Simulation summary

Within r2SCAN, an O dopant on a C site complexed with a Ti dopant on a Si site (O_C–Ti_Si) in 4H-SiC (P6₃mc) (4H, q = 0, C site (4 × Si at 1.88–1.90 Å) + Si site (4 × C at 1.88–1.89 Å)) (remark: such values missed their lab check; the ground state's spin is unsure) is found to have a Si 2p binding-energy shift from the defect-free crystal in the initial-state approximation (average of 2 atoms 2.3 Å from the defect center) of 0.67 eV, a defect-induced change in the 1s binding energy of one carbon atom 2.4 Å from the center of the defect (initial-state model, relative to the perfect crystal) of -0.36 eV, a defect-induced change in the 2p binding energy of one silicon atom 2.4 Å from the center of the defect (initial-state model, relative to the perfect crystal) of -0.55 eV, a C 1s binding-energy shift from the defect-free crystal in the initial-state approximation (average of 2 atoms 2.7 Å from the defect center) of -0.30 eV, an initial-state C 1s core-level binding energy shift relative to the pristine crystal, averaged over 2 atoms at 3.1 Å from the defect center (lower value of 2 inequivalent site types at that distance) of -0.10 eV and a mean C 1s BE shift vs. defect-free bulk in the initial-state approximation (2 atoms 3.1 Å from the defect centre, higher-valued of 2 groups at this distance) of 0.44 eV. Within r2SCAN, a substitutional Pt dopant complexed with a substitutional S dopant (Pt_Si–S_Si) in Si (net charge -2 e) (remark: such values missed their lab check; one k-point can split like atoms by about 0.3 eV; the frozen core may make Si's shifts 10 to 20% too large) is found to have an initial-state Si 2p ΔBE referenced to the defect-free host (1 atom, distance to defect center 4.4 Å, algebraic minimum over 2 nonequivalent sites at that distance) of -0.66 eV, an initial-state chemical shift of the silicon 2p binding energy, referenced to the perfect lattice, for the atom with the higher value of 2 distinct kinds lying 4.4 Å from the centre of the defect of -0.50 eV, a defect-induced change in the 2p binding energy of one silicon atom 4.5 Å from the center of the defect (initial-state model, relative to the perfect crystal) of -0.53 eV, a defect-induced change in the 2p binding energy of one silicon atom 4.8 Å from the center of the defect (initial-state model, relative to the perfect crystal) of -0.70 eV and a defect-induced change in the 2p binding energy of one silicon atom 4.9 Å from the center of the defect (initial-state model, relative to the perfect crystal) of -0.70 eV.